Formula  Space group  Functional  Result
La17GdO24Cl6  P1  DFT-r2SCAN  rigidity modulus 25 GPa; Young's modulus E 65 GPa
Pb2Ta2O7 (lead pyrotantalate)  C2  r²SCAN+rVV10  net spin moment 0.00 μB per atom